DFT results

formula	case	theory	remark	result
a free-standing (001) film of 6 cation layers cut from polar orthorhombic (Pca21) HfO2	polar axis c, with 4 H2O taken up on each face per 26 Å² cell, faces named by its polarization as cut	r2SCAN+rVV10	not checked against measurements; the film left that phase as it relaxed, and what it became depends on the search	d_1,2 (cation layers numbered from the P+ surface) 2.771 Å; d_2,3 (cation layers numbered from the P+ surface) 2.328 Å; d_3,4 (cation layers numbered from the P+ surface) 2.808 Å; d_4,5 (cation layers numbered from the P+ surface) 2.328 Å; d_5,6 (cation layers numbered from the P+ surface) 2.768 Å
free-standing (011) slab of polar orthorhombic (Pca21) Hf$_{0.5}$Zr$_{0.5}$O$_{2}$ with 8 cation layers	polar axis c, Hf and Zr in alternate planes, with 1 × (3 O replaced by 2 N) on each face per 37 Å² cell	r2SCAN+rVV10	not checked against measurements	d_1,2 (cation layers numbered from the P+ surface) 1.624 Å; d_2,3 (cation layers numbered from the P+ surface) 1.802 Å; d_3,4 (cation layers numbered from the P+ surface) 1.693 Å; d_4,5 (cation layers numbered from the P+ surface) 1.845 Å; d_5,6 (cation layers numbered from the P+ surface) 1.822 Å; d_6,7 (cation layers numbered from the P+ surface) 1.745 Å
unsupported (100) nanosheet comprising 6 cationic layers of m-ZrO$_{2}$ (P21/c)	with 2 × (O added as a peroxide) on each face per 28 Å² cell	r2SCAN+rVV10	not checked against measurements	interlayer spacing between cation layers 1 and 2 (numbered from the surface, averaged over both faces) 2.316 Å; interlayer spacing between cation layers 2 and 3 (numbered from the surface, averaged over both faces) 2.806 Å; interlayer spacing between cation layers 3 and 4 (numbered from the surface, averaged over both faces) 2.272 Å